{"formula": "C40 TaSi2", "sg": "P6422, No. 181", "xc": "DFT (LDA)", "average DOS within approximately ±0.2 eV of the Fermi level [states/eV per atom]": 0.369}
{"formula": "(11-20) rhombohedral Ga4P2AsSb surface", "sg": "R3m, No. 160", "case": "4.1 Å film", "xc": "DFT (r2SCAN)", "surface energy σ [J/m2]": 0.52}